Simulation summary

1. As1 Ga4 P2 Sb1 (R3m): MACE-MPA-0+D3(BJ) (machine-learned potential) (remark: doubtful: the cell is unstable against strain in DFT) compression modulus 70 GPa
2. Ti3 Zn1 (Pm-3m): PBEsol compression modulus 120 GPa
3. Cd1 Hg1 S4 Zn2 (P3m1): r2SCAN compression modulus 66 GPa
4. S7 Se1 Sn3 Ti1 (P3m1): PET-OMat-S+D3(BJ) (machine-learned potential) compression modulus 38 GPa